Calculated properties

formula & symmetry & system & theory & remark & result \\
\hline
a-InGaZnO (In:Ga:Zn = 4:2:3) & - & O atom (bonded to 2 Ga and 1 Zn; 2.48 Å from the defect) at an O vacancy (charge +2; the missing O was bonded to 2 In and 1 Ga; nearest metals In at 2.3 Å, In at 2.3 Å, Ga at 2.4 Å, Zn at 2.6 Å and Zn at 3.4 Å) & HSE06 on r²SCAN geometries & such values missed their lab check; a learned potential made the glass & C_Q (e²qQ/h) of ¹⁷O 4.32 MHz \\
the reaction Ru(acac)2* → Ru(CH3C(O)CHC(CH2)O)(acac)* + H* on Ru(10-11) & - & acac: acetylacetonate & rev-vdW-DF2 & this method missed its lab check & energy barrier for the surface reaction from the adsorbed initial state 0.08 eV \\
amorphous SiO$_2$ capped with amorphous HfO$_2$ & - & Hf atom (bonded to 5 O at 1.90 to 2.14 Å; 2.4 Å from the defect's centre; 0.6 Å into the amorphous HfO2 from the interface) at an O vacancy (charge +2; 2.7 Å into the amorphous HfO2 from the interface) in a stack & PBEsol ΔSCF on HSE06 geometries & atoms' shifts narrowly missed their lab check; one small model of the interface; includes a wider rearrangement of the stack; the frozen core made Hf's shifts 21% too large in test molecules & Hf 4f chemical shift from the average binding energy in the bulk-like region of the amorphous HfO$_2$ in the absence of the defect 0.64 eV; initial-state term of the Hf 4f XPS chemical shift, measured from the mean peak position within the amorphous HfO$_2$ layer of the model without the defect 0.38 eV; Hf 4f binding energy shift arising from final-state effects, relative to the average line inside the amorphous HfO$_2$ in the absence of the defect 0.26 eV \\
first transition state in the aqueous cleavage of the Si-H bond of Si(SiH3)(CH3)(OH)-H (a cluster model of silicon with carbon) by F⁻ & - & 3 further explicit waters, etchant at 1 mol/L, associative path; at this point: Si-F forms & ωB97M-V/SMD//B3LYP-D4 & - & WBI of the Si–H bond to the leaving group 0.91; intrinsic atomic orbital partial charge on the central silicon atom 1.07 e; IAO-derived partial atomic charge on the H being displaced -0.17 e; Wiberg index of the developing Si···F bond 0.17 \\
one Ni adatom on free-standing graphene with a V2(H)4 divacancy, i.e. one H bonded to each of the 4 rim atoms & - & - & RPBE on r²SCAN+rVV10 geometries & not checked against measurements; a trap on the path costs more to leave; leaving the opening costs more & E$_b$ for penetration through the sheet, from the landing site 0.34 eV \\
the gas-phase reaction SiH2(NH3) → SiH2 + NH3 & - & - & r²SCAN-D4//PBE0-D3(BJ) & not checked against measurements & BDE at 298 K 122.3 kJ mol⁻¹ \\
HBr on aminated m-HfO$_2$(001) (3.8 bridging NH$_2$ and 3.8 bridging OH per nm²) & - & coverage 0.95 per nm², reacted: split into Br (on Hf) and H (on O), 1 Br-H bond opened & HSE06-D3//r²SCAN+rVV10 & not checked against measurements; the surface is metastable, as it has a lower form; other products may be lower & energy of reactive adsorption from the gas phase, negative for exothermic adsorption -1.65 eV \\
the aqueous cleavage of the Si-O bond of Si(OH)-O at a corner of the cage Si4O6, whose other corners bear H (a cluster model of SiO2) by acid hydrolysis with H3O⁺ & - & 3 further explicit waters, etchant at 1 mol/L, associative path & LC-ωPBE-D3(BJ)/SMD//B3LYP-D4 & this method missed its lab check; probably too high, as the hydronium must stay beside the bond & Gibbs free energy barrier at 25 °C (largest rise from the reactants or any preceding minimum) 72.1 kJ mol⁻¹; log10 of the Eyring rate constant per bond (s⁻¹) at 25 °C and 1 M etchant 0.2 \\
InGaZnO$_4$ & P2/m, No. 10 & nitrogen at the oxygen position ($\mathrm{N_{O}}$), with its cations ordered, on the O site with 2 Ga + 2 Zn neighbours at a mean 1.99 Å, net spin 1 μB at charge +2 and 2 μB at charge +1, in a metastable form at charge +1 & DD-r²SCAN & one charge is never the lowest (negative U); such values missed their lab check & structural relaxation energy of the q = +2 state from the atomic positions of the q = +1 state 1.15 eV; S$_{HR}$ in charge state +2, from the geometry of charge state +1 43; effective vibrational energy ħΩ of the charge +2 state along the +2/+1 configuration coordinate 23 meV; effective vibrational energy ħΩ of the charge +1 state along the +2/+1 configuration coordinate 20 meV; spectral width of the emission at T = 0 K (h⁺ capture, initial q = +1) 0.47 eV \\
the reaction Al(iPr-amd)(CH3)2* → Al(iPr-amd)(CH3)* + CH3* on Al/Ni-terminated NiAl(110) & - & iPr-amd: N,N'-diisopropylacetamidinate & optB88-vdW//rev-vdW-DF2 & the same calculation in rev-vdW-DF2 missed its lab check & energy barrier for the surface reaction from the adsorbed initial state 0.14 eV; saddle-point energy with respect to the gaseous reactant -0.89 eV \\
Si-I & - & substitutional chromium atom ($\mathrm{Cr_{Si}}$), charge -1, spin 3/2, about C3v symmetry & HSE06 hybrid DFT & - & net unpaired spin on all chromium atoms combined 3.58 electrons; net unpaired spin on all silicon atoms combined -0.58 electrons \\
a-InGaZnO (In:Ga:Zn = 2:1:2) & - & hydroxyl's O at interstitial H (charge +1) & r²SCAN with a full core hole & such values missed their lab check; a learned potential made the glass; some sites aren't minima in HSE06; some sites include a lasting rearrangement of the glass & centre of gravity of the oxygen K-edge absorption spectrum over 528–548 eV, with 1 eV broadening and calibration to the measured peak of ZnO, averaged across 14 sites 539.37 eV; normalized first moment of the O K-edge XAS over 528–548 eV (1 eV broadening, energy axis aligned to the experimental ZnO peak, lowest of 14 sites) 539.00 eV; maximum over 14 sites of the intensity-weighted mean energy of the O K-edge absorption in the 528–548 eV range, with 1 eV broadening and calibration to the measured ZnO peak 539.88 eV; O K-edge centroid scatter (1σ, 14 sites) 0.29 eV; intensity-weighted mean energy of the O K-edge absorption from 528 to 548 eV, averaged over the 3 sites bonded to 2 indium and 1 zinc atoms, with 1 eV broadening and calibration to the measured peak of ZnO 539.43 eV; intensity-weighted mean energy of the O K-edge absorption from 528 to 548 eV, averaged over the 3 sites bonded to 1 indium and 1 zinc atoms, with 1 eV broadening and calibration to the measured peak of ZnO 539.42 eV \\
a Si vacancy near the interface of SiO2 on 4H-SiC(11-20) & - & 6.8 Å into the 4H-SiC from interface 2, at a site bonded to 4 C, Fermi level at the VBM of 4H-SiC, against Si & HSE06 hybrid DFT & one site in one model; not checked against measurements & formation energy (q = -1) 9.48 eV; formation energy (q = -2) 11.92 eV; formation energy (q = -3) 14.66 eV; formation energy (q = -4) 17.89 eV \\
Heusler Cu$_2$HfAl & - & r2SCAN structure & HSE06 + Boltzmann transport with a constant mean free path & the same calculation in r2SCAN missed its lab check & single-band carrier concentration at 295 K from the absolute value of the mean R$_H$ 3.04 ×10²² cm⁻³; μ$_H$/λ at 295 K (mean free path λ in nm) 1.73 cm2/V·s \\
a-InGaZnO (In:Ga:Zn = 1:1:2) & - & O atom (bonded to 2 Ga and 2 Zn; to 2 Ga and 1 Zn without the defect; 3.24 Å from the defect) at an O vacancy (charge 0; the missing O was bonded to 1 In and 2 Ga; nearest metals Ga at 1.5 Å, Ga at 1.6 Å, In at 2.3 Å, Zn at 3.1 Å and Ga at 3.4 Å) & LAK on r²SCAN geometries & such values missed their lab check; a learned potential made the glass & C_Q (e²qQ/h) of ¹⁷O 2.96 MHz \\
hydroxylated α-Al$_2$O$_3$(0001) slab bearing 15.3 bridging OH per square nanometer of surface & - & band of the C-C stretch of CH bonded to two C and Hf (mixed with the C-C stretch of CH bonded to two C; bend of CH bonded to two C and Hf; the 3rd highest in wavenumber of 4 such; one mode per cell) at the reacting site after the step O-H* + Hf(MeCp)2Me(OMe) → O-Hf(MeCp)2(OMe)* + CH4, 1.4 nm² cell & rev-vdW-DF2 & not checked against measurements; the product may have lower forms & IR intensity per cell from the dynamic dipole normal to the surface 0.5 km/mol \\
gas-phase dissociative ionization e⁻ + TiCl3(OEt) → TiCl3 + OEt⁺ (rearranged) + 2 e⁻ & - & - & B2GP-PLYP-D3(BJ)//ωB97X-D3(BJ) & not checked against measurements & minimum energy thermochemically required for the reaction at 0 K 10.61 eV \\
a stack of Al2SiO5 on GaN(0001) & - & interface 2, the N face, (000-1), of GaN against Al2SiO5 & HSE06 hybrid DFT & one small model of the interface; this method missed its lab check & ΔE$_V$ = E$_V$(GaN) − E$_V$(a-Al$_2$SiO$_5$) 0.95 eV; ΔE$_C$ = E$_C$(a-Al$_2$SiO$_5$) − E$_C$(GaN) 1.56 eV \\
intermediate in the aqueous oxidation of the Si-H bond of Si(OH)2F-H by peracetic acid & - & 3 further explicit waters, etchant at 1 mol/L, multistep oxidation; at this point: adduct & ωB97M-V/SMD//B3LYP-D4 & - & WBI of the Si–H bond to the leaving group 0.82; intrinsic atomic orbital partial charge on the central silicon atom 1.68 e; IAO-derived partial atomic charge on the H being displaced -0.26 e \\
C & Fd-3m & interstitial Ti, neutral, 1e20 defects/cm³ & r²SCAN + T-matrix and Boltzmann transport & this method missed its lab check & decrease in the lattice contribution to the thermal conductivity at 300 K 79 %; additional thermal resistivity at 300 K 1.6 m K/kW \\
the reaction W(C6H6)2(g) + 2 SiH3CH3(g) → WSi2(s) + 7 C2H2(g) + 5 H2(g) & - & - & RPBE//rev-vdW-DF2 & this method missed its lab check, putting depositions too far uphill & ΔE$_{el}$ for the reaction 13.28 eV; Gibbs free energy of reaction at 200 °C and 1 bar partial pressure of each gas 5.91 eV; Gibbs free energy of reaction at 300 °C and 1 bar partial pressure of each gas 4.59 eV; Gibbs free energy of reaction at 400 °C and 1 bar partial pressure of each gas 3.25 eV \\
hydroxylated monoclinic ZrO$_2$(001) with 7.5 bridging OH/nm² & - & reaction O-Hf(NEtMe)3* + H2O → O-Hf(NEtMe)2(OH)* + HNEtMe (co-reactant's ligand exchange; following O-H* + Hf(NEtMe)4 → O-Hf(NEtMe)3* + HNEtMe; the grafted Hf is bonded to two O and one OH of the surface), 1.07 nm² cell & rev-vdW-DF2//r²SCAN+rVV10 & r2SCAN+rVV10 missed its lab check on barriers; a higher saddle may lie on the way; the barrier may be largely the molecule's release from another site & forward reaction barrier from the adsorbed state 0.74 eV; transition-state energy relative to the separated reactants -0.08 eV; reverse activation energy from the adsorbed products 1.11 eV \\
Pd$_2$Si & P$\bar{6}$2m, No. 189 & oxygen trapped by the silicon vacancy, the lowest of the inequivalent Si sites, O next to 1 Si, host Si displaced off the lattice sites & RPBE on rescaled r²SCAN geometries & not checked against measurements & binding energy of interstitial oxygen to the vacancy excluding ZPE (positive for attraction) 0.56 eV; O–vacancy binding energy (relative to interstitial O, positive for attraction, with r2SCAN ZPE correction) 0.57 eV \\
gas-phase dissociative electron attachment e⁻ + Al(vinyl)Cl → AlCl + C2H3⁻ & - & - & PBE0-D3(BJ)//ωB97X-D3(BJ) & not checked against measurements & minimum energy thermochemically required for the reaction at 0 K 1.36 eV \\
regular Si-O bond near the interface of HfO2/SiO2 on Si(001) & - & 1.7 Å into the amorphous SiO2 from interface 1, the upper (001) face of Si against SiO2, total charge 0, reaction: among the atoms of Si-O + H2O, a step that breaks Hf-O and O-H and forms O-H and Si-O & RPBE + transition-state theory with a kT/h prefactor & one path at one site in one model; a more direct path may be much lower; not checked against measurements & base-10 logarithm of the zero-point-corrected forward rate in s⁻¹ at 125 °C -21.5; base-10 logarithm of the zero-point-corrected forward rate in s⁻¹ at 400 °C -7.2; log10(k$_{reverse}$ [s⁻¹]) at 125 °C, incl. ZPE 7.7; log10(k$_{reverse}$ [s⁻¹]) at 400 °C, incl. ZPE 10.1 \\
(101) surface of α-cristobalite SiO$_2$ with a single-silanol density of 4.9 nm⁻² & - & N atom (in C9H23HfN3; bonded to 2 C and Hf) of the adsorbed product of the step O-Hf(NEtMe)3* + H → O-Hf(NEtMe)2(NMeCHMe)* + H2 (earlier: Hf(NEtMe)4 binds at O-H and loses NEtMe as HNEtMe), coverage 0.61 per nm² & HSE06 ΔSCF on r²SCAN+rVV10 geometries & its lab check passed, but had no case like this; the product may have lower forms & N 1s BE (vs. E$_{vac}$ of the adsorbate-free surface, one-point calibration to experiment) 402.69 eV \\
zincblende Ge$_{0.5}$Si$_{0.5}$ & - & phosphorus at the silicon position ($\mathrm{P_{Si}}$), ordered model, charge +1, no free-carrier scattering & PBEsol (partly with r²SCAN force constants) + T-matrix and Boltzmann transport & the same calculation in r2SCAN missed its lab check on dopants that give free carriers; the real, disordered material conducts heat much less well & n$_{defect}$ for a 10% reduction in κ$_L$ at 300 K 1.2e+20 cm⁻³ \\
gaseous InF3(CO) & - & name: carbonyltrifluoroindium & CCSD(T)//ωB97X-D3(BJ) & not checked against measurements; the ion is at best metastable & adiabatic electron affinity 1.86 eV; anion VDE 3.01 eV \\
the aqueous cleavage of the Si-N bond of Si(OSiH3)(NH2)2-NHSiH3 (a cluster model of silicon oxynitride) by HF with H3O⁺ & - & 3 further explicit waters, etchant at 1 mol/L, its parts already together, associative path & r²SCAN-D4/SMD//B3LYP-D4 & this method missed its lab check; in ωB97M-V/SMD it lies below a neighboring minimum, so is no barrier from that side & G$_{rel}$ of the 2nd TS (2 H transfers, T = 25 °C, zero at isolated reactants) -62.6 kJ mol⁻¹; ΔG$_{TS4}$ relative to the sum of the isolated reactants (H transfer, T = 25 °C) -83.3 kJ mol⁻¹ \\
CCN_ads → CN_ads + C$_{ads}$ on Ni$_2$Si(100) (δ phase, Ni surface termination, Miller indices for b < a < c) & - & - & harmonic transition-state theory on RPBE//rev-vdW-DF2 & - & base-10 logarithm of the forward reaction rate constant in s⁻¹ at 200 °C 1.4; base-10 logarithm of the forward reaction rate constant in s⁻¹ at 300 °C 3.5; base-10 logarithm of the forward reaction rate constant in s⁻¹ at 400 °C 4.9; lg(k$_{rev}$/s⁻¹) at 300 °C, site-normalised, unit coverages 2.3 \\
AlAs & F$\bar{4}$3m, No. 216 & substitutional Mn on the Al site at the (111) intrinsic stacking fault, charge -1 & HSE06 on r²SCAN geometries & not checked against measurements & dopant segregation energy at the site closest to the fault plane, taken from the side of the polar fault with the lower dopant energy, negative values meaning segregation is favored 0.002 eV; minimum segregation energy over sites near the planar fault, for the side of the polar fault on which the defect has the lower energy, negative if bound to the fault -0.017 eV \\
Sc-doped wurtzite GaN with Sc on 16.7% of cation sites & - & (0001) film at +1% biaxial strain, one quasi-random Ga40Sc8N48 cell, uniform polarization reversal through the layered hexagonal structure & DFT-LDA & not checked against measurements & polarisation switching barrier 388.1 meV per formula unit; energy difference between the reversed and initial states at fixed dopant positions 0.2 meV per formula unit \\